Formula, Symmetry, System, Method, Atomic volume [Å^3/atom]
In2GaAlN4, I-4, -, SCAN, 13.0
NbHfB2, "Amm2, #38", -, DFT-PBEsol, 11.9
HfZrMoRh, "P4mm, #99", P = 9 GPa, hybrid DFT (HSE06), 17.0
ZrTiZnIn, P4mm, -, DFT (LDA), 17.4
InGaNAs, "Pm, #6", -, PET-OMat-S (machine-learned potential), 19.7
IrN2, P21/c, +2.4% biaxial strain in the (010) plane, DFT-PBEsol, 9.4
Al3GaSb2Bi2, "Fmm2, #42", -, MS0, 30.8
CdHg2SnTe4, "I-4, #82", -, CAM-B3LYP, 38.4
YRu2P2, "I4/mmm, #139", -, HSEsol, 15.0
Sr8RuPt3, Pm-3m, -, HISS, 33.7
KLiCu2Br4, "I222, #23", -, DFT-PBEsol, 26.4
NbCo2Al3, "P4/mmm, #123", -, AM05, 12.9
YScPt, "P4/nmm, #129", -, DFT (r2SCAN), 23.2
Rb2CdF2I2, "I4/mmm, #139", under biaxial strain of -0.5% in the (001) plane, SOGGA, 27.6
Be2Cd3STe4, "Imm2, #44", -, DFT (r2SCAN), 27.5
InGa3N3As, Cm, -, DFT (r2SCAN), 15.0